Calculated properties

| Crystal | Space group | Case | Functional | Remark | Franck–Condon shift d_FC in charge state +2, from the geometry of charge state +1 [eV] | Huang–Rhys factor on the q = +2 potential energy surface, starting from the q = +1 structure | ħω_eff, charge state q = +2, along the +2/+1 configuration coordinate [meV] | Franck–Condon shift d_FC in charge state +1, from the geometry of charge state +2 [eV] | Huang–Rhys factor on the q = +1 potential energy surface, starting from the q = +2 structure | ħω_eff, charge state q = +1, along the +2/+1 configuration coordinate [meV] |
|---|---|---|---|---|---|---|---|---|---|---|
| monoclinic HfO₂ | #14 | strontium–vacancy defect pair (Sr_Hf–v_O), at the O site with 3 Hf neighbors (average distance 2.08 Å), spin moment 0 μB in the +2 charge state and 1 μB in the +1 charge state, with the +1 charge state in a metastable structure | r2SCAN | one charge is never the lowest (negative U); such values missed their lab check | 1.23 | 41 | 25 | 1.07 | 33 | 27 |